First-principles data

Compound & System & Theory & Remark & Minimum segregation energy over all sites, relative to a substitutional site in bulk RhAl (negative if bound) [eV] \\
\hline
Mo_Rh at the Σ3 (112)[1-10] STGB in CsCl-type RhAl & A = 0.87 nm² per solute & RPBE & not checked against measurements & -0.22 \\